MgIn2ZnF6 (No. 225)
functional: evGW0@r2SCAN
theoretical bandgap energy: 5.05 eV

Na2Al2S3Se (C2)
functional: M06-SX
theoretical bandgap energy: 4.65 eV